crystal, space group, case, functional, remark, mean electron mass [electron masses], measured
ReO3-type tungstia, -, under biaxial strain of +0.75% in the (110) plane, GGA-PBEsol, doubtful, 0.23, "unstrained WO3 (P21/c): electron mass 0.9 m_e (298 K, approximate value)"
ScBi2FeO6, R3, +2% biaxial strain in the (0001) plane, GGA-PBE, doubtful, 3.55, -
paraelectric antimony sulphoiodide, Pnma, under uniaxial strain of -1.2% in the [010] direction, r2SCAN+D3(BJ), doubtful: the result may have an error that comes from the set-up or the analysis, 0.37, -
BaSrF2Cl2, Imma, -1% uniaxial strain along [010], r2SCAN+D4, -, 0.57, -
AlGa2InO6, R3, under uniaxial strain of -0.5% in the [1-100] direction, SCAN, -, 0.27, -
ZnCd2MgO4, Pm, -, GGA-PBE, -, 0.14, -
Hf4Sr2PbBaO12, I4/mmm, -, r²SCAN, -, 0.80, -
α-aluminum(III) oxide, -, under biaxial strain of -3.6% in the (0001) plane, DFT-LDA, -, 0.42, -
YAl2N3, Cmc21, -, DFT-LDA, -, 0.57, -
Al3ScN4, P-43m, using the GaAl3N4 cell parameters, rVV10, -, 0.71, -
Ga2Al2AsSb3, R3m, -2.25% uniaxial strain along [0001], r²SCAN, -, 0.20, -
Cs2SnGeBr3Cl3, Pmmm, "+3% biaxial strain in the (001) plane, other dimensions held", GGA-PBEsol, doubtful: the gap is so narrow that the bands may be inverted, 0.11, -
M'-yttrium orthotantalate, -, "(100)-plane biaxial strain: +3%, cell clamped out of plane", GGA-PBEsol, -, 1.93, -
MgZnPI, P3m1, -, GGA-PBEsol, -, 0.19, -
HfSi2N4, P21/m, -, GGA-PBEsol, doubtful, 0.95, -
YBiAl2O6, I-42m, -, GGA-PBE, -, 0.31, -
Sn4Si4Te9S3, P1, -, DFT-LDA, -, 0.47, -
2H-tungsten(IV) selenide, -, under biaxial strain of -1% in the (0001) plane, PBE+D3(BJ), -, 0.42, -
K2HF, P4/mmm, under biaxial strain of +3% in the (110) plane, WC, -, 0.74, -
MgLa4OS6, P63mc, -, GGA-PBE, -, 2.38, -
Na4ZrCO6, C2, +3% biaxial strain in the (010) plane, mBJ, doubtful, 2.27, -
KLaZr2O6, P4/mmm, -, GGA-PBE, -, 0.61, -
kalsilite (AlKSiO4), P63, under biaxial strain of -1% in the (11-20) plane, optB88-vdW, -, 0.49, -
w-boron nitride, -, under uniaxial strain of +2.4% in the [1-100] direction, DFT-LDA, -, 0.41, -
InAl3P2As2, R3m, -1.5% biaxial strain in the (0001) plane, GGA-PBEsol, -, 0.33, -
LiAg3Cl4, C2/m, -1.5% biaxial strain in the (001) plane, PBE+D3(BJ), doubtful: the differences between the cells may be largely numerical noise or rounding, 0.31, -
H2SeO4, P212121, -, r2SCAN+rVV10, -, 0.61, -
SnSi3O8, C2, external pressure of 10 GPa, GGA-PBE, -, 0.55, -
Ga3P2As, P3m1, +1.5% shear deformation between [11-20] and [0001], DFT-LDA, -, 0.08, -
orthorhombic-II hafnium(IV) oxide, -, external pressure of 4.5 GPa, GGA-PBE, -, 0.87, -
Al2Ga2P3As, Pm, +0.8% uniaxial strain along [100], GGA-PBEsol, -, 0.25, -
Ge2Sb2S2Te3, Cm, -, GGA-PBE, -, 0.13, -